We ran r2SCAN on intermetallic Nb$_2$Ni$_3$Pd$_3$ [#11] and found that its formation energy is -0.30 eV/atom.
We ran r2SCAN+rVV10 on PtSnSe (platinum tin selenide) [#29] and found that its density is 10.48 g/cm³, its energy above competing phases is -110 meV/atom and its cohesive energy is 4.75 eV/atom.
When the (0001) surface of Zr$_2$W$_3$Si (zirconium tungsten silicide) [#194] is calculated with r2SCAN, the surface energy is 2.46 J/m2.
When TiSi$_2$ (titanium disilicide) [#139] is calculated with r2SCAN, the magnetic moment is 0.00 μB/atom.